Computed values

We ran r2SCAN+rVV10 on the reaction Mo(NMe2)4 → C8H23MoN4* + H* (by C-H scission; Mo(NMe2)4 = tetrakis(dimethylamido)molybdenum) at a full inhibitor layer of (dimethylamino)trimethylsilane (bound by SiMe3(NMe2) → SiC5H14N* + ½ H2; 2.0 per nm²) on bare (110) face of tungsten (1.48 nm² cell) (remark: an unconfirmed saddle) and found that its q_Bader of the reacting W atom at the transition state is 0.15 e, its q_Bader of the reacting C atom at the transition state is 0.17 e and its q_Bader of the reacting H atom at the transition state is -0.23 e.
When the etch step CH3F(g) → CH3 (on 1 O) + F (on 1 W) (CH3F breaking its C-F bond) on unmodified (001) face of monoclinic-phase WO3 (1.08 nm² cell) is calculated with r2SCAN+rVV10, the q_Bader(W, reacting atom) at the TS is 3.21 e, the q_Bader(O, reacting atom) at the TS is -1.09 e, the q_Bader(C, reacting atom) at the TS is 0.22 e and the q_Bader(F, reacting atom) at the TS is -0.67 e.